DFT results

r²SCAN run on Hf₄InSiC₂ (P-6m2) finished: abs. cross section per particle volume (small sphere in water, 400–700 nm) = 16 μm²/μm³, abs. cross section per particle volume (small sphere in water, 700–1350 nm) = 5.4 μm²/μm³
r²SCAN run on Sc₂RhIn (P4/mmm) finished: abs. cross section per particle volume (small sphere in water, 400–700 nm) = 17 μm²/μm³, abs. cross section per particle volume (small sphere in water, 700–1350 nm) = 5.9 μm²/μm³
r²SCAN run on Pd₅CdAs (P4/mmm) finished: abs. cross section per particle volume (small sphere in water, 400–700 nm) = 18 μm²/μm³, abs. cross section per particle volume (small sphere in water, 700–1350 nm) = 4.5 μm²/μm³
r²SCAN run on HfPdZn₁₁ (C2/m) finished: abs. cross section per particle volume (small sphere in water, 400–700 nm) = 13 μm²/μm³, abs. cross section per particle volume (small sphere in water, 700–1350 nm) = 4.3 μm²/μm³
r²SCAN run on NbAuGa (P2₁/m) finished: abs. cross section per particle volume (small sphere in water, 400–700 nm) = 12 μm²/μm³, abs. cross section per particle volume (small sphere in water, 700–1350 nm) = 4.8 μm²/μm³
r²SCAN+rVV10 run on InSbTe3 (P21/m) finished: abs. cross section per particle volume (small sphere in water, 400–700 nm) = 7.2 μm²/μm³, abs. cross section per particle volume (small sphere in water, 700–1350 nm) = 2.7 μm²/μm³
r²SCAN run on Ba₃Mg₄Sn₄ (Immm) finished: abs. cross section per particle volume (small sphere in water, 400–700 nm) = 10 μm²/μm³, abs. cross section per particle volume (small sphere in water, 700–1350 nm) = 2.2 μm²/μm³
r²SCAN run on Sc2Rh3In (P4/mmm) finished: abs. cross section per particle volume (small sphere in water, 400–700 nm) = 18 μm²/μm³, abs. cross section per particle volume (small sphere in water, 700–1350 nm) = 6.5 μm²/μm³
r²SCAN run on WBe₁₂ (I4/mmm) finished: abs. cross section per particle volume (small sphere in water, 400–700 nm) = 16 μm²/μm³, abs. cross section per particle volume (small sphere in water, 700–1350 nm) = 4.7 μm²/μm³
r²SCAN run on Mg₃Rh₃Ga₂ (Immm) finished: abs. cross section per particle volume (small sphere in water, 400–700 nm) = 19 μm²/μm³, abs. cross section per particle volume (small sphere in water, 700–1350 nm) = 5.4 μm²/μm³
r²SCAN run on ScTi5C6 (C2/m) finished: abs. cross section per particle volume (small sphere in water, 400–700 nm) = 17 μm²/μm³, abs. cross section per particle volume (small sphere in water, 700–1350 nm) = 6.9 μm²/μm³
r²SCAN+rVV10 run on BaPtSb (P63/mmc) finished: abs. cross section per particle volume (small sphere in water, 400–700 nm) = 30 μm²/μm³, abs. cross section per particle volume (small sphere in water, 700–1350 nm) = 4.8 μm²/μm³